Computed values

ordered Ga0.8Al0.2P0.6Sb0.4 (#8); DFT-PBEsol; volume: 23.2 Å³ per atom
Sn3AgRh4Sr2 (#115), neutral Ar at an interstitial site (Ar_i), 30-atom simulation cell; DFT-r2SCAN; density of states within about 0.4 eV of the Fermi level: 0.453 states/eV per atom
nickel(II) metavanadate (#15), (001) facet, 8.0 Å thin film; PBEsol+DMFT; largest lasting moment of a d shell in the paramagnet: 1.866 μB; largest instantaneous moment of a d shell: 1.912 μB
Ga2MgSe3Te (#5); DFT-PBEsol; mean electron effective mass: 0.17 electron masses
CdCa2I6 (#12); r²SCAN+D3(BJ)-ATM; formation energy: -1.72 eV per atom
GaZn2Hf2 (#65), (110) facet, 4.0 Å thin film; r²SCAN+SOC; surface energy: 1.83 J/m²
ordered In0.375Ga0.625P (#38); DFT-r2SCAN; calculated widest gap near the Fermi level: 1.546 eV; calculated gap between filled and empty levels: 1.546 eV
Ni5Co7 (#25), neutral Ni vacancy defect (Vac_Ni) (next to 5 Co and 7 Ni), 36-atom simulation cell; DFT-PBEsol; mean outward shift of the defect site's first shell of neighbours: -0.023 Å; largest shift of a host atom: 0.034 Å
Pt3RhV2 (#25), (110) facet, 4.4 Å thin film; DFT-HSE06; work function: 5.01 eV
AlCo3 (#187), (11-20) facet, 5.1 Å thin film; EAM (force field); surface energy: 1.86 J/m²
Rb2TiBr4Cl2 (I4/mmm); DFT-HSE06; volume: 32.5 Å³ per atom
MoBaO3 (#194), Sb on the Mo site (Sb_Mo), 1 out of 8; BEEF-vdW (remark: doubtful: it includes the strain energy of another functional's geometry); substitution energy: 3.27 eV